First-principles data

We ran PBEsol+DMFT on hexagonal W3CrC2N2 (space group P-6m2) and found that its maximum long-time d-shell magnetic moment in the paramagnetic phase is 0.645 μ_B, its largest unscreened (instantaneous) d-shell local moment is 2.035 μ_B and its ratio of the quasiparticle effective mass to the band mass is 1.415. We ran PET-OMat-S (machine-learned potential) on rhombohedral AuPdPt2Mg4 (space group R-3m) and found that its enthalpy of formation is -0.75 eV/atom. When Rb2Ge2PAs (space group P3m1) is calculated with PET-MAD-S 1.6 (machine-learned potential), the enthalpy of formation is -0.37 eV/atom. We ran PET-MAD-S 1.6 (machine-learned potential) on monoclinic CuAg2FrS2 (space group C2/m) (remark: doubtful: it relaxed to a cell whose proportions differ from the given one's by over 8%) and found that its atomic volume is 31.1 Å³ per atom.